Calculated properties

Task: estimate the r2SCAN+rVV10 result for a single W adatom on Pt(111) under 1.5% of biaxial compression.
Answer: hcp-site energy referenced to the fcc site 0.157 eV

Q: What does PBE0-D3(BJ)/SMD//B3LYP-D4 with no outer waters and a literature proton hydration energy give for the aqueous [NiF(H₂O)₅]²⁺/⁺ couple (remark: the same calculation in ωB97M-V/SMD missed its lab check; the method's mean absolute error on like measurements is 0.38 V)?
A: The standard electrode potential vs SHE is 2.94 V.